Simulation summary

formula	case	functional	remark	N-Si bond length (min) [Å]	max. N-Si bond distance [Å]	substrate–adsorbate bond distance d(N–Ti) [Å]
β-Si<sub>3</sub>N<sub>4</sub> (0001) surface without adsorbates	surface N atom (bonded to 3 Si, and to Ti of the adsorbate; 0.1 Å below the adsorbate-free surface's top heavy atom) beside intact adsorbed Ti(NMe2)4, surface concentration Γ = 0.67 nm⁻²	r²SCAN+rVV10	the surface is metastable, as it has a lower form; at best metastable, as a reacted form is lower	1.81	1.82	2.05